r2SCAN+rVV10 and r2SCAN run on Bi6SnSe10 in #166 finished: mean longitudinal polar phonon = 18 meV
r2SCAN run on CuNbO3 in #14 finished: mean longitudinal polar phonon = 64 meV
r2SCAN run on Sr2MgHfS5 in #36 finished: mean longitudinal polar phonon = 30 meV
r2SCAN+rVV10 and r2SCAN run on CaAu2F12 in C2 finished: mean longitudinal polar phonon = 41 meV
r2SCAN run on orthorhombic BaSi2 in Pnma finished: mean longitudinal polar phonon = 20 meV
r2SCAN run on La2ScTaO7 in #74 finished: mean longitudinal polar phonon = 69 meV
r2SCAN run on KP4N7 in #62 finished: mean longitudinal polar phonon = 86 meV
r2SCAN run on La2Ag2O2TeSe in #99 finished: mean longitudinal polar phonon = 34 meV